TaNb7Mn16Sn8 intermetallic (Pmm2, No. 25), (1 0 2) face | r2SCAN meta-GGA | surface formation energy: 1.34 J/m^2
zinc(II) fluoride (Pbcn, No. 60) | HSE06 hybrid DFT | calculated Eg: 6.29 eV [lab value: ZnF2 (P42/mnm): band gap 7.0 eV]